Formula & Symmetry & Method & Bulk modulus [GPa] \\
\hline
rhombohedral Zr2GeC & R3m, no. 160 & HISS & 157 \\